Calculated properties

1. GaN, fluorine incorporated on the nitrogen sublattice neighboring boron incorporated on the gallium sublattice, charge +2, Cs symmetry, atom: the defect's B, with 3 N as neighbours: r²SCAN on-site force constant along the stiffest axis (all other atoms fixed) 26.7 eV/Å², middle eigenvalue of the on-site force-constant matrix with all other atoms held fixed 25.9 eV/Å², self-force constant along the softest principal axis with the rest of the lattice frozen 17.7 eV/Å²
2. Si0.5Ge0.5(100)-(2×1):H (one H bonded to each dimer atom), band of the symmetric Hf-Cl stretch of Cl bonded to Hf (one mode per cell) at the reacting site after the step Si-H* + HfCl4 → Si-HfCl3* + HCl, 1.2 nm² cell: PBEsol (remark: one random arrangement of the alloy; the product may have lower forms) vibrational frequency in the harmonic approximation 374 1/cm
3. wurtzite AlN with Lu on 8.33% of the cation sites, stress-free, one quasi-random Al44Lu4N48 cell: HSE06 on r2SCAN+rVV10 geometries (remark: this method missed its lab check) theoretical energy gap (counting any defect levels) 5.18 eV
4. neutral H atom interacting with a neutral W atom in vacuum, lowest electronic state found, spin-unrestricted: scalar-relativistic r2SCAN S² expectation value at an internuclear distance of 0.3 Å 8.78, S² expectation value at an internuclear distance of 0.35 Å 8.77, S² expectation value at an internuclear distance of 0.4 Å 8.76, S² expectation value at an internuclear distance of 0.45 Å 8.76, S² expectation value at an internuclear distance of 0.5 Å 8.76, S² expectation value at an internuclear distance of 0.6 Å 8.76
5. cubic Y2O3 [Ia-3], Ge migration by the interstitial mechanism, path: the lowest for long-range travel, charge +4: PBEsol (remark: not checked against measurements) lowest principal value of the migration dipole tensor, P_saddle − ⟨P_ground⟩ with the ground state averaged over its orientations (positive when it dilates the lattice) -15.3 eV, second-largest eigenvalue of the migration dipole tensor P_sad − ⟨P_gs⟩, ground state averaged over its orientations, positive sign for dilation -5.5 eV, maximum eigenvalue of the elastic dipole difference P_saddle − ⟨P_gs⟩, with ⟨ ⟩ the average over orientations (positive = expansive) 4.4 eV
6. gas-phase reaction InH2(CF3) → InH(CF3) + H: a collision-limit estimate on CCSD(T)//PBE0-D3(BJ) (remark: not checked against measurements) upper-bound log10 k(p→∞) at 200 °C, with k in s⁻¹ -16.5, upper-bound log10 k(p→∞) at 300 °C, with k in s⁻¹ -10.7, upper-bound log10 k(p→∞) at 400 °C, with k in s⁻¹ -6.7
7. otherwise H-passivated (110) surface of Si, band of the bend of SiH bonded to three Si (4 modes per cell) at the reacting site after the step SiH2Cl2(g) → SiH2Cl* + Cl* (at two bonded surface atoms (bare Si and bare Si)), 1.3 nm² cell: rev-vdW-DF2 (remark: the product may have lower forms) intensity-weighted mean harmonic frequency 613 1/cm
8. decomposition of surface-bound CH3CC(O)CCHCHC to surface-bound CH2CC(O)CCHCHC and hydrogen adatom on Ir(111): rev-vdW-DF2 breaking C-H bond distance at the TS 1.52 angstrom, ν_imag of the transition state (magnitude, slab frozen) 736 1/cm, q_Bader(ads) at the TS -0.67 e, E_ZPE(TS) − E_ZPE(IS) -0.11 eV